First-principles data

Formula & Space group & System & Theory & Remark & Isotropic ¹⁷⁷Hf hyperfine coupling a [MHz] & Axial ¹⁷⁷Hf hyperfine coupling b (A∥ = a + 2b) [MHz] \\
\hline
monoclinic HfO$_2$ & P2$_1$/c, no. 14 & fluorine-nitrogen pair (F$_{\mathrm{O}}$–N$_{\mathrm{O}}$), charge -1, spin 1/2, on the O site with 4 Hf at a mean 2.20 Å and the O site with 3 Hf at a mean 2.08 Å, about C1 symmetry, nucleus: Hf with 7 O at 2.07 to 2.24 Å, 3.19 Å from the atom with the most spin & DD-PBE0 on HSE06 geometries & hardly checked against measurements for such a metal; the orbital term is left out, and may be large; the isotropic part lacks core polarization & -17.9 & 6.40 \\
monoclinic HfZrO$_4$ & Pc, no. 7 & carbon replacing oxygen (C$_{\mathrm{O}}$), polar orthorhombic phase, Hf and Zr in alternate (001) planes, charge -1, spin 1/2, on the O site with 2 Hf and 2 Zr at a mean 2.19 Å, about C1 symmetry, nucleus: Hf with 7 O at 2.04 to 2.25 Å, 4.23 Å from the atom with the most spin & HSE06 & this charge is never the stable one; the isotropic part lacks core polarization & 9.82 & 0.61 \\
HfSiO4 & I41/amd & N on O's site next to interstitial H, charge -1, spin 1/2, about C1 symmetry, nucleus: Hf with 8 O at 2.18 to 2.31 Å, with the most spin & HSE06 & hardly checked against measurements for such a metal; this charge is never the stable one; the orbital term is left out, and may be large; the isotropic part lacks core polarization & -132 & -19.1 \\